DFT results

| Crystal | Symmetry | System | Theory | Remark | Computed band gap [eV] |
|---|---|---|---|---|---|
| LaTaO4 | P2/c, monoclinic | strained +2.25% in shear between [001] and [010] | AM05 | doubtful: the k-points may have missed a band edge, or a crossing of bands | 3.80 |